DFT results

When samarium chromium silicide (SmCr2Si2) (P4/nmm) is calculated with r²SCAN, the E_form is -0.36 eV/atom.
When rubidium palladium chromium selenide (Rb2PdCr2Se4) (Fmmm) is calculated with r2SCAN+rVV10, the total magnetic moment per atom is 0.00 μ_B/atom.
We ran r2SCAN+U on manganese aluminum zirconium oxide (MnAlZrO5) (P2_1/c) and found that its E_form is -3.05 eV/atom.
We ran r2SCAN+U on FeGaO3 (P63/mmc) and found that its E_form is -1.82 eV/atom.